First-principles data

With PBE+D3(BJ), we obtain for a freestanding sheet of BSb (+1.2% biaxial strain in its plane) an electron affinity of 4.2 eV.
Calculations on Pt2PdNiGe4 (Pm, No. 6) with PET-OMat-S (machine-learned potential) yield a shear modulus (Hill average) of 46.94 GPa and a Young's modulus (Hill average) of 125.8 GPa.
Calculations on Ca2HfVO6 (P4/mmm, No. 123) with hybrid DFT (HSE06) (remark: doubtful) yield a net magnetic moment of 0.1 μB per atom.
With GFN1-xTB (tight binding), we obtain for Ge5Si (P3m1, No. 156) (+2% biaxial strain in the (0001) plane) (remark: without LO-TO splitting) a highest zone-center phonon frequency of 305 cm⁻¹.
With rigid-ion Morse (force field), we obtain for BaSrTi2O6 (Pm) (+0.8% biaxial strain in the (100) plane) (remark: doubtful) an energy relative to the unstrained cell of 1.110 meV/atom and a mean in-plane stress, positive in tension of 1.754 GPa.
Calculations on SiBr4 (P2_1/c, No. 14) (-1.5% uniaxial strain along [001]) with r2SCAN+rVV10 (remark: doubtful) yield a hole mass (harmonic mean over directions) of 2.782 m_e.
Calculations on ordered Mg0.5Cd0.5S0.5Se0.5 (P3m1, No. 156) (+1.2% uniaxial strain along [11-20]) with DFT (PBEsol) yield a static dielectric constant of 8.
Calculations on Bi4PO4Br (C2/m) (on the lattice of Bi4PO4I) with DFT (PBEsol) yield a theoretical band gap of 0.3 eV.
With PET-MAD-S 1.6 (machine-learned potential), we obtain for AuCuSn2 (Imm2, No. 44) (+1.5% biaxial strain in the (100) plane) an energy relative to the unstrained cell of 3.054 meV/atom and a mean in-plane stress, positive in tension of 1.522 GPa.
With PET-MAD-S 1.6+D3(BJ) (machine-learned potential), we obtain for ordered In0.5Ga0.5Se (R3m, No. 160) a shear modulus (Hill average) of 18.12 GPa, a Young's modulus (Hill average) of 45.63 GPa, an elastic constant C11 of 82.22 GPa, an elastic constant C12 of 23.71 GPa, an elastic constant C13 of 11.76 GPa and an elastic constant C33 of 43.07 GPa.
Calculations on Pb2SbTaO6 (P4/mmm, No. 123) (at 8 GPa) with LAK yield a density of states within about 0.2 eV of the Fermi level of 0.211 states/eV per atom.
Calculations on L12 Pt3In (Pm-3m) with MACE-MPA-0 (machine-learned potential) yield a lowest optical phonon at the zone centre (negative if imaginary) of 87.94 cm⁻¹.
With WC, we obtain for TiAs (Fm-3m, No. 225) (-4.5% biaxial strain in the (001) plane, other dimensions held) a density of states within about 0.2 eV of the Fermi level of 0.657 states/eV per atom, a mean Fermi velocity of 4.941 10⁵ m/s, an energy relative to the unstrained cell of 88.25 meV/atom and a mean in-plane stress, positive in tension of -20.89 GPa.
Calculations on cubic perovskite CsPbBr3 (+1.8% shear strain between [110] and [001]) with DFT (PBEsol) yield an energy relative to the unstrained cell of 0.166 meV/atom and a shear stress of 0.073 GPa.
With PBE0@PBE, we obtain for h-MgO (P6_3/mmc, No. 194) (at 8 GPa) a theoretical band gap of 6.0 eV. In experiments on MgO (Fm-3m) at ambient pressure, the band gap is 7.7 eV (direct, optical).
With DFT (PBEsol), we obtain for Cs2Cu2Cl3Br3 (Cm) (+1.6% uniaxial strain along [010], other dimensions held) a mean distance to the nearest neighbour of 2.601 Å, a shortest distance from Cl to its first shell of neighbours of 2.271 Å and a longest distance from Cl to its first shell of neighbours of 2.515 Å.
With DFT (PBE), we obtain for In6As5Sb (Pm, No. 6) (remark: without LO-TO splitting) a highest zone-center phonon frequency of 205 cm⁻¹.
With DFT (PBEsol), we obtain for Ta2W3NbC6 (Cm) a volume of 11 Å³ per atom.
With PBE+U, we obtain for ZrGeO4 (Pmn2_1, No. 31) a theoretical band gap of 1.6 eV.
With DFT (PBE), we obtain for Cr3GaO (Pm-3m) (at 5 GPa) a theoretical band gap of 0.0 eV.
With DFT (PBEsol), we obtain for VSnS4 (Cmmm, No. 65) (at 1 GPa) a net magnetic moment of 0.2 μB per atom.
With PET-OMat-S (machine-learned potential), we obtain for Pt4GeSi3 (Pm) (+2.4% uniaxial strain along [100]) an energy relative to the unstrained cell of 2.391 meV/atom and a uniaxial stress, positive in tension of 1.968 GPa.
With rev-vdW-DF2, we obtain for AuFeOS (R3m) a net magnetic moment of 0.5 μB per atom.
With DFT (PBEsol), we obtain for Ba2ZrSnO6 (P4/mmm, No. 123) a formation energy of -2.9 eV per atom.